| formula | symmetry | theory | result |
|---|---|---|---|
| AuZnIn4 | P4/mmm | r2SCAN | electron occupation of the 5p subshell per indium atom 2.1; occupied In 5p band center relative to the Fermi level -3.52 eV |
| cubic intermetallic Hf6Ru7Ga16 | Fm-3m, no. 225 | r2SCAN | Re(ε) at 633 nm -3.6; imaginary part of the relative permittivity at 633 nm 16 |
| monoclinic Sn2OBr2 | C2/m, no. 12 | r2SCAN+rVV10 | electron DOS effective mass 1.5 m0; NC (300 K) 4.6e+19 cm^-3; energy offset of the second conduction band from the first 0.44 eV; hole eff. mass 0.50 m0; density-of-states mass md* for holes 2.3 m0; VB effective density of states at 300 K 8.8e+19 cm^-3 |
| Y3Ir2Si4 | C2/m | r2SCAN | elastic constant C46 1.3 GPa |
| orthorhombic VCoAs (vanadium cobalt arsenide) | Pnma, no. 62 | r2SCAN | principal component of the electric field gradient at the vanadium site 1.75 ×10²¹ V/m²; (Vxx − Vyy)/Vzz at the V site 0.77; absolute value of the nuclear quadrupole coupling constant of vanadium 2.20 MHz; highest-frequency V NQR line 0.443 MHz; principal component of the electric field gradient at the cobalt site 0.86 ×10²¹ V/m²; (Vxx − Vyy)/Vzz at the Co site 0.87 |
| orthorhombic Sc4PtSnO (scandium platinum tin oxide) | Cmcm, no. 63 | r2SCAN | shortest Sc–O distance 2.15 Å; shortest Sc–Pt distance 2.63 Å; shortest Sc–Sn distance 2.86 Å |
| orthorhombic C3H12F3N | Pnma, no. 62 | r2SCAN+rVV10 | avg. Bader charge (C) 0.24 e; avg. Bader charge (H) 0.23 e; avg. Bader charge (N) -1.11 e; avg. Bader charge (F) -0.80 e |
| monoclinic intermetallic Sr6RhAu3 | P21/c, no. 14 | r2SCAN | strontium 4d density of states at the Fermi energy per eV per strontium atom 0.44; rhodium 4d density of states at the Fermi energy per eV per rhodium atom 0.12; gold 5d density of states at the Fermi energy per eV per gold atom 0.019 |
| monoclinic BeSb2 (beryllium antimonide) | C2/c, no. 15 | r2SCAN+rVV10 shifted to the HSE06 gap | theoretical offset of the absorption onset above the band gap 0.16 eV; direct optical absorption onset E_onset at 10 μm⁻¹ 1.79 eV; absorption coefficient at 589 nm from direct transitions 27 per μm; ideal solar cell efficiency for a 0.5 μm thick absorber with direct absorption only 17.5 % |
| hexagonal CrNb3Se6 (chromium niobium selenide) | P6322, no. 182 | r2SCAN | elastic constant C11 168 GPa; elastic constant C12 42.8 GPa; elastic constant C13 33.3 GPa; elastic constant C33 107 GPa; elastic constant C44 56.5 GPa |
| monoclinic U2HfSe6 (uranium hafnium selenide) | C2/m, no. 12 | r2SCAN+rVV10 | mean Bader atomic volume of uranium 20.7 Å^3; mean Bader atomic volume of hafnium 13.6 Å^3; mean Bader atomic volume of selenium 34.3 Å^3 |
| rhombohedral Tl4Ce3InSe8 (thallium cerium indium selenide) | R-3m, no. 166 | r2SCAN+rVV10 | abs(m_spin) on Ce (SOC) 0.95 μB |
| RaSrMgWO6 | F-43m | r2SCAN | theoretical bandgap 3.33 eV |
| Ni3Al5 | C2/c | r2SCAN | mean Bader atomic volume of nickel 21.7 Å^3; mean Bader atomic volume of aluminum 7.7 Å^3 |
| monoclinic intermetallic Ag3ZnSn | P21/m, no. 11 | r2SCAN | Re(ε) at 633 nm -16; imaginary part of the relative permittivity at 633 nm 14 |
| tetragonal C28H32ClCuN8S4 | I-4, no. 82 | r2SCAN+rVV10 | avg. Bader charge (N) -1.32 e; avg. Bader charge (H) 0.22 e; avg. Bader charge (Cu) 0.48 e; avg. Bader charge (C) 0.16 e; avg. Bader charge (S) -0.15 e; avg. Bader charge (Cl) -0.75 e |
| rhombohedral Ru3S8 (ruthenium sulfide) | R-3, no. 148 | r2SCAN | mean Bader atomic volume of ruthenium 13.7 Å^3; mean Bader atomic volume of sulfur 17.7 Å^3 |
| type-I clathrate tin | - | r2SCAN | elastic constant C11 64.7 GPa; elastic constant C12 23.6 GPa; elastic constant C44 21.5 GPa |
| Er3Cu4Sn4 | C2/m | r2SCAN | interband imaginary permittivity ε″ at 0.5 eV 28; interband imaginary permittivity ε″ at 0.75 eV 22; interband imaginary permittivity ε″ at 1 eV 18; interband imaginary permittivity ε″ at 1.25 eV 17; interband imaginary permittivity ε″ at 1.5 eV 23; interband imaginary permittivity ε″ at 2 eV 18 |
| tetragonal intermetallic FrInPb | P4/nmm, no. 129 | r2SCAN | shortest In–Pb distance 3.13 Å; shortest Fr–Pb distance 3.89 Å |
| monoclinic AgPtTe4 (silver platinum telluride) | P2/m, no. 10 | r2SCAN+rVV10 | plasma frequency 4.05 eV; Fermi-surface rms average of vF 6.23 ×10⁵ m/s; ρλ 20.1 ×10⁻¹⁶ Ω m²; minimum plasma energy ħω_p 3.33 eV; Drude plasma energy (maximum over directions) 4.49 eV; ρλ product along the best axis 16.1 ×10⁻¹⁶ Ω m² |
| orthorhombic Ho3FeB7 (holmium iron boride) | Cmcm, no. 63 | r2SCAN | maximum ρλ over the transport axes 52.8 ×10⁻¹⁶ Ω m²; transport spin polarization 3 % |
| tetragonal Ti2Ni2Ir2ZnAl | P-4m2, no. 115 | r2SCAN | CIELAB lightness L* 78; CIELAB a* 0.00; yellowness (b*) 1; CIELAB chroma C* 1 |
| rhombohedral indium(III) bromide | R-3, no. 148 | r2SCAN+rVV10 shifted to the HSE06 gap | real part of the refractive index at 589 nm with the electric field perpendicular to c 2.08; nc(589 nm) 2.06 |